Simulation summary

monoclinic NiPtZr2Si4 in Pm, no. 6 | DFT (PBE) (remark: without LO-TO splitting) | highest Γ-point phonon frequency: 369 cm-1
trigonal GaBP2 in P3m1, no. 156, (0001) in-plane biaxial strain of +2% | DFT (PBEsol) (remark: without LO-TO splitting) | highest Γ-point phonon frequency: 701 cm-1
tetragonal YGa6InN8 in P-42m, no. 111 | GFN1-xTB (tight binding) (remark: without LO-TO splitting) | highest Γ-point phonon frequency: 544 cm-1
NbV2W3 in Cmmm | SevenNet-l3i5 (machine-learned potential) (remark: without LO-TO splitting) | highest Γ-point phonon frequency: 289 cm-1